{"formula": "rutile SnO2", "sg": "P42/mnm", "case": "-2% biaxial strain in the (110) plane", "xc": "rigid-ion Morse (force field)", "E(ε) − E(0) [meV per atom]": 16.29, "average in-plane stress (tensile positive) [GPa]": -11.38}